Simulation summary

AlCuNiCo (F-43m), substitutional Sn on the Al site (Sn_Al), 1-in-8 replacement by LDA (remark: doubtful: it includes the strain energy of another functional's geometry) → ΔE_sub 0.95 eV